DFT results

Br on Se's site in free-standing monolayer 1T-ZrSe2 was studied in hybrid DFT (HSE06), where its most stable charge with Fermi level in mid gap equals 1 e, its highest stable charge equals 1 e and its lowest stable charge equals 0.00 e.